{"compound": "monoclinic Ga2O3", "system": "Li_Ga-S_O pair, charge +1, spin 1/2, on the Ga site with 4 O at a mean 1.84 Å and the O site with 3 Ga at a mean 1.91 Å, about C1 symmetry, nucleus: Ga with 4 O at 1.81 to 1.94 Å, 2.94 Å from the atom with the most spin", "method": "PBEsol on HSE06 geometries", "remark": "this charge is never the stable one", "quadrupole coupling eQVzz/h of ⁶⁹Ga [MHz]": 44.7, "net spin on the atom (in its Voronoi cell) [electrons]": 0.004}
{"compound": "wurtzite GaN", "system": "Fe_Ga-In_Ga pair, charge 0, spin 5/2, about Cs symmetry, nucleus: Ga with 4 N at 1.93 to 1.96 Å, 3.22 Å from the atom with the most spin, mean of 2 alike", "method": "HSE06", "quadrupole coupling eQVzz/h of ⁶⁹Ga [MHz]": -4.00, "field-gradient asymmetry η": 0.89, "net spin on the atom (in its Voronoi cell) [electrons]": 0.010, "net s spin on the atom (in its PAW sphere) [electrons]": 0.002, "net p spin on the atom (in its PAW sphere) [electrons]": 0.006, "net d spin on the atom (in its PAW sphere) [electrons]": 0.004}